3C-SiC [F-43m], Cl on C's site, charge +3, no free-carrier scattering; HSE06 (partly with r²SCAN force constants) + T-matrix and Boltzmann transport (remark: the same calculation in r2SCAN missed its lab check on dopants that give free carriers; the defect's scattering is probably a little low; may not be converged in the phonon mesh; from a small supercell, whose images affect the defect strongly); lattice heat conductivity for 1 × 10¹⁷ defects per cubic centimetre at room temperature 540 W/(m·K); phononic thermal conductivity at room temperature with 1 × 10¹⁸ defects per cubic centimeter 527 W/(m·K); k_L (300 K, defect conc. 1e19 cm⁻³) 446 W/(m·K); κ_latt(300 K) at a defect concentration of 1×10²⁰ cm⁻³ 265 W/(m·K); lattice thermal conductivity (LTC) with 1 × 10^21 defects/cm^3 at room temperature 124 W/(m·K)